Simulation summary

crystal, functional, theoretical band gap [eV]
Heusler MnNi2Sb, HSE06, 0.0